[r2SCAN meta-GGA] Pd3Rh2Ti4 [#12]: electric field gradient V_zz at Rh = -7.78 ×10²¹ V/m², rhodium electric field gradient (EFG) asymmetry parameter = 0.93
[r2SCAN meta-GGA] NiAuAs4 [P21/c]: electric field gradient V_zz at Ni = -1.86 ×10²¹ V/m², nickel electric field gradient (EFG) asymmetry parameter = 0.21, Ni quadrupolar coupling magnitude = 7.29 MHz, position of the highest-frequency peak in the nickel NQR spectrum = 3.67 MHz
[r2SCAN meta-GGA] Sr2Ca2Au [C2/m]: electric field gradient V_zz at Sr = -3.82 ×10²¹ V/m², strontium electric field gradient (EFG) asymmetry parameter = 0.52, Sr quadrupolar coupling magnitude = 28.2 MHz, position of the highest-frequency peak in the strontium NQR spectrum = 4.59 MHz
[r2SCAN meta-GGA] F7Rb2TlZn2 [#139]: electric field gradient V_zz at Rb = -0.55 ×10²¹ V/m², rubidium electric field gradient (EFG) asymmetry parameter = 0.00, Rb quadrupolar coupling magnitude = 1.77 MHz, position of the highest-frequency peak in the rubidium NQR spectrum = 0.884 MHz, electric field gradient V_zz at Tl = 0.46 ×10²¹ V/m², thallium electric field gradient (EFG) asymmetry parameter = 0.00